Simulation summary

bare W(110), MoCl5 adsorbed on a full inhibitor layer of 1,2-ethanedithiol (bound by ethanedithiol → C2H4* + 2 S* + H2; 2.0 per nm²), 1.48 nm² cell, gas at 10 Pa by transition-state theory on optB88-vdW//r2SCAN+rVV10 (remark: not checked against measurements; with estimated vibrations) -> common logarithm of the fraction of sites occupied by the intact molecule at equilibrium at 400 °C, disregarding reactions -5.4